Calculated properties

MnSe in R-3m, -2% biaxial strain in the (0001) plane by vdW-DF (remark: doubtful: it includes the strain energy of another functional's geometry) → energy relative to the unstrained cell 19.76 meV/atom
PdNi2TaTi2Ge3 in #38, +0.75% biaxial strain in the (001) plane by SevenNet-l3i5 (machine-learned potential) → energy relative to the unstrained cell 1.225 meV/atom, mean in-plane stress, positive in tension 1.765 GPa
WMoSe2Te2 in P3m1, -2.4% uniaxial strain along [1-100] by PBE+D3(BJ) → energy relative to the unstrained cell 6.562 meV/atom, uniaxial stress, positive in tension -4.055 GPa
BaPbO2 in Pma2, +2% uniaxial strain along [100] by rev-vdW-DF2 → energy relative to the unstrained cell 1.985 meV/atom, uniaxial stress, positive in tension 1.688 GPa
CoCu intermetallic in #194, +0.5% biaxial strain in the (0001) plane by MEAM (force field) → energy relative to the unstrained cell 0.545 meV/atom, mean in-plane stress, positive in tension 1.469 GPa
gallium aluminum antimonide (Ga2AlSb3) in #6, +1% uniaxial strain along [001] by PET-OMat-S (machine-learned potential) → energy relative to the unstrained cell 0.811 meV/atom, uniaxial stress, positive in tension 0.870 GPa
AlCu intermetallic in #166, +2.4% uniaxial strain along [0001], other dimensions held by EAM (force field) → energy relative to the unstrained cell 5.339 meV/atom, uniaxial stress, positive in tension 5.386 GPa
ε-Sn2Au, +1.5% biaxial strain in the (001) plane by PET-MAD-S 1.6 (machine-learned potential) → energy relative to the unstrained cell 2.533 meV/atom, mean in-plane stress, positive in tension 1.144 GPa